Computed values

ThSrBr₆ in R3̄, on the lattice of SrThCl6
functional: GGA-PBEsol
calculated E_gap: 4.06 eV

zinc-blende CdS in F-43m, +1.5% uniaxial strain along [111], other dimensions held
functional: GW (G0W0@HSE06)
calculated E_gap: 2.43 eV
experiment: unstrained CdS (sphalerite, F-43m): band gap = 2.42 eV (298 K)

CdNi₄Nd in F4̄3m
functional: PBEsol+SOC
calculated E_gap: 0.00 eV

SnHfTi₂ in Cmcm
functional: HSE03
calculated E_gap: 0.00 eV